{"compound": "cubic Au16PdY15", "space_group": "#225", "method": "r²SCAN", "volume per atom [Å^3/atom]": 22.7}
{"compound": "cubic Cd7HgTe8", "space_group": "#216", "method": "r2SCAN+rVV10", "volume per atom [Å^3/atom]": 34.7}
{"compound": "orthorhombic C2HfN4", "space_group": "#60", "method": "r2SCANh", "volume per atom [Å^3/atom]": 16.1}
{"compound": "monoclinic Ca2MnO6Zr", "space_group": "#14", "method": "r2SCAN+U", "volume per atom [Å^3/atom]": 11.6}